First-principles data

According to CCSD(T)//PBE0-D3(BJ), the gas-phase reaction VEt4 → VEt3 + Et has a bond dissociation enthalpy at 298 K of 203.1 kJ/mol. According to ωB97M-V//PBE0-D3(BJ) in PySCF, the gas-phase reaction SiH3Et → SiH3 + Et has a bond dissociation enthalpy at 298 K of 357.8 kJ/mol.